Calculated properties

4H-silicon carbide, H interstitial defect adjacent to an O interstitial defect, in its lowest form at each charge
functional: DFT-r2SCAN
remark: not checked against measurements
lowest eigenvalue of the elastic dipole tensor in charge state +1, with the Fermi level at the VBM (positive for lattice expansion): 5.7 eV
intermediate principal value of the force dipole tensor (elastic dipole, positive for dilation of the crystal) in the +1 charge state, EF at the valence band top: 11.9 eV
P1 in the +1 charge state for EF = Ev (elastic dipole principal values ordered P1 ≥ P2 ≥ P3, positive for dilatation of the crystal): 31.8 eV

amorphous Ga-Zn oxide (Ga:Zn = 1:5), Zn atom (bonded to 3 O; 3.78 Å from the defect) at an O vacancy holding two H (charge +2; as one H on metal and a hydroxyl; the missing O was bonded to 4 Zn; nearest metals Zn at 2.1 Å, Zn at 2.2 Å, Zn at 2.3 Å, Zn at 2.8 Å and Zn at 3.7 Å)
functional: DFT-r2SCAN
remark: not checked against measurements; a learned potential made the glass; without the cell's charged background, about 0.2 eV higher per unit of positive charge; with the core hole its sign may differ
initial-state Zn 1s core-level binding energy shift relative to the Zn average in the defect-free film: 0.57 eV
defect-induced initial-state shift in the Zn 1s binding energy of the same atom: 0.02 eV

bare Ir(111) slab, Cl atom (in C2H6ClSi; bonded to Si, and to Ir of the surface) of reacted SiMe2Cl2 (split into C2H6ClSi (on Ir) and Cl (on Ir)), coverage 0.98 per nm²
functional: r2SCAN+rVV10
remark: other products may be lower
Cl-Si bond distance: 2.23 Å
d(Cl–Ir_surf): 2.49 Å
height above the topmost non-hydrogen atom of the adsorbate-free surface: 2.5 Å

monoclinic hafnia [P2₁/c, monoclinic], S-on-O substitution, threefold O site, neutral, S relaxed off the site
functional: DFT-r2SCAN
shortest S–O distance among the neighbors of S and of its initial site: 2.68 Å
S–O stretching force constant for the nearest O among the neighbors of S and of its initial site: 4.4 eV/Å²
S–O distance for the 2nd nearest O atom among the neighbors of S and of its initial site: 2.85 Å
longitudinal force constant between S and the 2nd nearest of the O atoms neighboring it or its starting site: 2.9 eV/Å²

Si₃N₄ on polar-face GaN, N atom (bonded to 1 H at 1.04 Å, 2 Si at 1.78 to 1.89 Å and 1 Ga at 2.20 Å; 1.5 Å into the amorphous Si3N4 from the interface at the Ga face (0001) of GaN) in a stack
functional: HSE06 ΔSCF
remark: atoms' shifts narrowly missed their lab check; one small model of the interface; includes this model's interface dipole
nitrogen 1s binding energy minus its average over the interior of the GaN: 1.38 eV

Ti–Tc pair (neutral atoms, isolated), lowest electronic state found
functional: scalar-relativistic r2SCAN
HOMO energy at 0.25 Å: -5.88 eV
HOMO energy at 0.3 Å: -5.74 eV
HOMO energy at 0.35 Å: -4.64 eV
HOMO energy at 0.4 Å: -5.82 eV
HOMO energy at 0.45 Å: -4.50 eV
HOMO energy at 0.5 Å: -2.18 eV

clean TiSi₂(001) with the C54 structure, tricarbonyl(trimethylenemethane)ruthenium adsorbed on a full inhibitor layer of 3-hexyne (bound by hexyne → C6H9* + H*; 2.6 per nm²), 1.57 nm² cell
functional: transition-state theory on r2SCAN+rVV10
remark: not checked against measurements; the slab has a lower form; with estimated vibrations
log10(k_des/s⁻¹) for molecular desorption at 150 °C: 12.5

interstitial H in amorphous In-Ga-Zn oxide (In:Ga:Zn = 2:2:1), mean over samples
functional: HISS
remark: a learned potential made the glass; not checked against measurements; some of its traps are shallow in r2SCAN, and may ionise in a larger cell
depth of the thermodynamic transition level ε(+1/-1) below the CBM, using the most stable site for each charge: -0.25 eV